[AMSET without the carriers' screening of phonons (r2SCAN's bands fitted to HSE06's, with spin-orbit coupling)] LiBO2 (space group No. 122): share of polar phonons in the pure crystal's scattering of electrons at 300 K = 77 %, ratio of the best axis's peak power factor with electrons at 300 K by AMSET to the worst axis's at that doping = 1.2, peak power factor with electrons at 300 K by AMSET along the best axis = 3.9 μW/(cm K²), conductivity with 10¹⁹ electrons per cm³ at 300 K by AMSET = 94 S/cm, mobility with 10¹⁹ electrons per cm³ at 300 K by AMSET = 59 cm²/(V s)
[AMSET without the carriers' screening of phonons (r2SCAN's bands fitted to HSE06's, with spin-orbit coupling)] Zn2GeS4 (space group No. 121): share of polar phonons in the pure crystal's scattering of electrons at 300 K = 96 %, ratio of the best axis's peak power factor with electrons at 300 K by AMSET to the worst axis's at that doping = 1.3, peak power factor with electrons at 300 K by AMSET along the best axis = 2.4 μW/(cm K²), conductivity with 10¹⁹ electrons per cm³ at 300 K by AMSET = 107 S/cm, mobility with 10¹⁹ electrons per cm³ at 300 K by AMSET = 67 cm²/(V s)
[AMSET without the carriers' screening of phonons (r2SCAN's bands fitted to HSE06's, with spin-orbit coupling)] CuTaO3 (space group C2/m), temperature: 300, bands: hse06, carriers: electrons, doping: 19: share of polar phonons in the pure crystal's scattering of electrons at 300 K = 53 %, rate at which polar phonons scatter electrons in the pure crystal at 300 K = 84.3 per ps, Seebeck coefficient with 10¹⁹ electrons per cm³ at 300 K by AMSET = -508 μV/K
[AMSET without the carriers' screening of phonons (r2SCAN's bands fitted to HSE06's, with spin-orbit coupling)] MgAl2Te4 (space group I-4): share of polar phonons in the pure crystal's scattering of electrons at 300 K = 93 %, ratio of the best axis's peak power factor with electrons at 300 K by AMSET to the worst axis's at that doping = 1.1, peak power factor with electrons at 300 K by AMSET along the best axis = 14.3 μW/(cm K²), conductivity with 10¹⁹ electrons per cm³ at 300 K by AMSET = 79 S/cm, mobility with 10¹⁹ electrons per cm³ at 300 K by AMSET = 50 cm²/(V s)
[AMSET without the carriers' screening of phonons (r2SCAN's bands fitted to HSE06's, with spin-orbit coupling)] AgGaTeS (space group Cc): share of polar phonons in the pure crystal's scattering of electrons at 300 K = 92 %, ratio of the best axis's peak power factor with electrons at 300 K by AMSET to the worst axis's at that doping = 1.1, peak power factor with electrons at 300 K by AMSET along the best axis = 4.3 μW/(cm K²), conductivity with 10¹⁹ electrons per cm³ at 300 K by AMSET = 381 S/cm, mobility with 10¹⁹ electrons per cm³ at 300 K by AMSET = 238 cm²/(V s)
[AMSET without the carriers' screening of phonons (r2SCAN's bands fitted to HSE06's, with spin-orbit coupling)] kesterite Ag2ZnSiS4: share of polar phonons in the pure crystal's scattering of electrons at 300 K = 82 %, ratio of the best axis's peak power factor with electrons at 300 K by AMSET to the worst axis's at that doping = 1.1, peak power factor with electrons at 300 K by AMSET along the best axis = 2.8 μW/(cm K²), conductivity with 10¹⁹ electrons per cm³ at 300 K by AMSET = 160 S/cm, mobility with 10¹⁹ electrons per cm³ at 300 K by AMSET = 100 cm²/(V s)